1. bare Cu2O (111) substrate, surface Cu atom (bonded to 2 H and O, and to C of the adsorbate; 0.7 Å below the adsorbate-free surface's top heavy atom) beside reacted AlEt3 (split into C4H10Al (on Cu and O) and C2H5O (with O from the slab, with no bond to the surface)), coverage 0.81 per nm²: PBEsol ΔSCF on r2SCAN+rVV10 geometries (remark: its lab check passed, but had no case like this; another termination may be more stable; the surface is metastable, as it has a lower form; other products may be lower; less sure for a transition metal in a compound) Cu 2p3/2 chemical shift referenced to the substrate's own Cu 2p3/2 line 0.58 eV